Simulation summary

The ligand transfer F* + SiBr4 → Br* + SiFBr3, which hands Br to a top Sc atom (originally bonded to 5 F) on ScF3(100) at its fivefold site (1.62 nm² cell) was studied in HSE06-D3(BJ)//r2SCAN+rVV10 (remark: not checked against measurements), where its binding energy of the reactant on the surface before reaction (negative if bound) equals -0.69 eV, its energy of the separated products relative to the separated reactants equals -0.48 eV, its reaction energy before product desorption, relative to the separated reactants equals -0.95 eV and its energy of the desorbed gaseous product relative to its adsorbed state equals 0.47 eV. Within RPBE//r2SCAN+rVV10, the etch step (*Ge)2(*GeI)GeI + I(g) → (*Ge)2GeI2 + *GeI• (I• breaking the Ge-Ge dimer bond) on Ge(100)-(2×1) surface with every surface dimer terminated by one I per atom (1.28 nm² cell) (remark: not checked against measurements; without the halogen atom's spin-orbit coupling) is found to have a binding energy of the reactant on the surface before reaction (negative if bound) of -0.31 eV. Within HSE06-D3(BJ)//r2SCAN+rVV10, the reaction N-H* + BF3 → N-BF2* + HF (first ligand exchange) on β-Si3N4(0001) with 6.0 NH2 and 6.0 NH per nm² (1.50 nm² cell) (remark: not checked against measurements) is found to have a reactant E_ad (negative for exothermic adsorption) of -1.45 eV, an E_rxn (non-interacting reactants to non-interacting products) of -0.03 eV, a ΔE (separated reactants → adsorbed products, before desorption) of -0.26 eV and an energy change on desorption of the product molecule (adsorbed → gas) of 0.23 eV. Within r2SCAN+rVV10, the etch step (*Si)GeHCl2 + H(g) → *Si• + GeH2Cl2(g) (H• breaking the last Ge-Si back bond, from the Ge side) on Si(111) with a monolayer of H (one on each outermost Si atom) (1.15 nm² cell) (remark: not checked against measurements) is found to have an initial-state adsorption energy E_ad (negative for binding) of -0.05 eV and an E_rxn (non-interacting products minus non-interacting reactants) of -0.66 eV. Within RPBE//r2SCAN+rVV10, the etch step *SbH + HBr(g) → Br (on 1 Ga) + *SbH-H (HBr splitting its H-Br bond; once the site has reacted with 1 HBr) on bare GaSb(110) (1.58 nm² cell) (remark: not checked against measurements) is found to have an initial-state adsorption energy E_ad (negative for binding) of -0.18 eV and a ΔE (separated reactants → product) of -0.13 eV. Within RPBE//r2SCAN+rVV10, the reaction O-Ge(OEt)3* + NH3 → O-Ge(NH2)(OEt)2* + EtOH (co-reactant's ligand exchange; following O-H* + Ge(OEt)4 → O-Ge(OEt)3* + EtOH; the grafted Ge is bonded to one O of the surface) on (101) surface of α-cristobalite SiO2 with 4.9 Q³ silanols per nm² (1.63 nm² cell) (remark: not checked against measurements) is found to have a reactant E_ad (negative for exothermic adsorption) of -0.41 eV, an E_rxn (non-interacting reactants to non-interacting products) of 0.14 eV, an overall reaction energy at the most favourable site found (isolated reactants → isolated products) of -0.11 eV, a ΔE (separated reactants → adsorbed products, before desorption) of 0.00 eV and an energy change on desorption of the product molecule (adsorbed → gas) of 0.14 eV. Within HSE06-D3(BJ)//r2SCAN+rVV10, the etch step CH2F2(g) → CH2 (on 1 N) + 2 F (each on 1 Al), with the surface's Al-N formed, and Al-N parted (CH2F2 breaking its C-F bond) on clean AlN(10-10) surface (0.93 nm² cell) (remark: not checked against measurements; crowded by its periodic images) is found to have an initial-state adsorption energy E_ad (negative for binding) of -0.87 eV and a ΔE (separated reactants → product) of -5.48 eV. Within rev-vdW-DF2//r2SCAN+rVV10, the ligand transfer F* + GaCl3 → Cl* + GaFCl2, which hands Cl to a top Zr atom (originally bonded to 6 F) on β-ZrF4(-111) (1.80 nm² cell) (remark: not checked against measurements) is found to have a binding energy of the reactant on the surface before reaction (negative if bound) of -0.79 eV, an energy of the separated products relative to the separated reactants of 0.63 eV, a reaction energy before product desorption, relative to the separated reactants of -0.25 eV and an energy of the desorbed gaseous product relative to its adsorbed state of 0.88 eV. The ligand transfer O* + PF5 → O-PF4* + F*, which hands F to a top Mg atom (originally bonded to 5 O) on bare MgO(100) (1.41 nm² cell) was studied in RPBE//r2SCAN+rVV10 (remark: not checked against measurements), where its binding energy of the reactant on the surface before reaction (negative if bound) equals -1.49 eV. The reaction Zn(C2H5)2(g) → ZnC2H5* + C2H5* (dissociative adsorption; ZnC2H5 goes to the As atom and C2H5 to the Ga atom) at two bonded surface atoms (bare Ga and bare As) on clean GaAs(111)A-2×2 (1.66 nm² cell) was studied in HSE06-D3(BJ)//r2SCAN+rVV10 (remark: not checked against measurements), where its pre-reaction adsorption energy, negative when bound equals -0.79 eV and its reaction energy ΔE, separated reactants → product equals -2.19 eV. The ligand transfer F* + AlCl2(CH3) → Cl* + AlFCl(CH3), which hands Cl to a top Zr atom (originally bonded to 5 F and 3 O) on fluorinated monoclinic ZrO2(-111), with 18.0 F per nm² (1.33 nm² cell) was studied in HSE06-D3(BJ)//r2SCAN+rVV10 (remark: not checked against measurements; the starting site has a lower form; the surface is metastable, as it has a lower form), where its binding energy of the reactant on the surface before reaction (negative if bound) equals -1.58 eV, its energy of the separated products relative to the separated reactants equals 0.11 eV, its reaction energy before product desorption, relative to the separated reactants equals -1.54 eV and its energy of the desorbed gaseous product relative to its adsorbed state equals 1.65 eV. The ligand transfer O* + SiF4 → O-SiF3* + F*, which hands F to a top Hf atom (originally bonded to 6 O) on bare (-111) surface of monoclinic HfO2 (1.31 nm² cell) was studied in r2SCAN+rVV10 (remark: not checked against measurements), where its binding energy of the reactant on the surface before reaction (negative if bound) equals -2.07 eV, its ΔE_rxn (separated reactants → product) equals -2.06 eV and its energy change of reaction from isolated reactants to product, best site found equals -2.20 eV. The etch step Cl2(g) → Cl (on 1 In and 1 O) + Cl (on 2 In), with the surface's In-O parted (Cl2 breaking its Cl-Cl bond) on pristine bixbyite In2O3(111) (1.78 nm² cell) was studied in RPBE//r2SCAN+rVV10 (remark: not checked against measurements), where its initial-state adsorption energy E_ad (negative for binding) equals 0.07 eV, its ΔE (separated reactants → product) equals -0.35 eV and its energy of the same dissociation from the separated reactants to its lowest product found, which may be bonded otherwise than in the equation equals -0.98 eV. Within rev-vdW-DF2//r2SCAN+rVV10, the etch step (*Ge)(*GeH)(*Si)Si(OH) + H2O(g) → (*Ge)(*Si)Si(OH)2 + *GeH2 (H2O breaking the Si-Ge dimer bond) on Si0.5Ge0.5(100)-(2×1), with one H on each dimer atom (at the Si that starts bonded to O at 1.66, Si at 2.36, Ge at 2.40 and Ge at 2.46 Å, whose 2.46 Å bond breaks, 1.22 nm² cell) (remark: not checked against measurements; one random arrangement of the alloy) is found to have an initial-state adsorption energy E_ad (negative for binding) of -0.48 eV. Within ωB97M-V//r2SCAN+rVV10, the reaction B(CH3)3(g) → B(CH3)2* + CH3* (dissociative adsorption) at two neighbouring top atoms (bare C and bare C) on otherwise hydrogen-terminated diamond(111) (0.88 nm² cell) (remark: not checked against measurements; a structure isn't fully relaxed; its electronic state is in doubt) is found to have a pre-reaction adsorption energy, negative when bound of -0.65 eV and a reaction energy ΔE, separated reactants → product of -2.96 eV. Within RPBE//r2SCAN+rVV10, the ligand transfer O* + CF4 → O-CF3* + F*, which hands F to a top Sn atom (originally bonded to 5 O) on bare rutile SnO2(110) (1.29 nm² cell) (remark: not checked against measurements; sensitive to the slab's thickness) is found to have a binding energy of the reactant on the surface before reaction (negative if bound) of 0.23 eV and a ΔE_rxn (separated reactants → product) of -0.90 eV.